La4N2S3 (Pnnm) by r2SCAN → V_zz(N) 0.86 ×10²¹ V/m², η_Q(N) 0.13, N NQCC (absolute value) 0.425 MHz, highest zero-field quadrupole resonance frequency of the N nuclei 0.333 MHz
CaZr(PO4)2 (C2/m, monoclinic) by r2SCAN → V_zz(Ca) -4.13 ×10²¹ V/m², η_Q(Ca) 0.74, Ca NQCC (absolute value) 4.07 MHz, highest zero-field quadrupole resonance frequency of the Ca nuclei 0.821 MHz, V_zz(Zr) -9.39 ×10²¹ V/m², η_Q(Zr) 0.40
Rh2CuZn6 (C2/m) by r2SCAN → V_zz(Rh) -3.97 ×10²¹ V/m², η_Q(Rh) 0.30, V_zz(Cu) 4.48 ×10²¹ V/m², η_Q(Cu) 0.10, Cu NQCC (absolute value) 23.8 MHz, highest zero-field quadrupole resonance frequency of the Cu nuclei 11.9 MHz
RbGaZrCl6 (P-31c) by r²SCAN+rVV10 → V_zz(Cl) 4.86 ×10²¹ V/m², η_Q(Cl) 0.74, Cl NQCC (absolute value) 9.60 MHz, highest zero-field quadrupole resonance frequency of the Cl nuclei 5.22 MHz
C13H13FN2OS (P-1, triclinic) by r²SCAN+rVV10 → V_zz(O) -17.6 ×10²¹ V/m², η_Q(O) 0.04, O NQCC (absolute value) 10.9 MHz, highest zero-field quadrupole resonance frequency of the O nuclei 3.26 MHz, V_zz(S) 20.7 ×10²¹ V/m², η_Q(S) 0.60
Y2MnRu3 (P6_3/mmc, hexagonal) by r2SCAN → V_zz(Ru) 2.62 ×10²¹ V/m², η_Q(Ru) 0.97, Ru NQCC (absolute value) 29.1 MHz, highest zero-field quadrupole resonance frequency of the Ru nuclei 7.75 MHz
V2Ni3Si (R-3m, rhombohedral) by r2SCAN → V_zz(V) -0.78 ×10²¹ V/m², η_Q(V) 0.00, V NQCC (absolute value) 0.981 MHz, highest zero-field quadrupole resonance frequency of the V nuclei 0.210 MHz, V_zz(Ni) 1.52 ×10²¹ V/m², η_Q(Ni) 0.78
MoBe22 (Fd-3m, cubic) by r2SCAN → V_zz(Mo) 0.00 ×10²¹ V/m²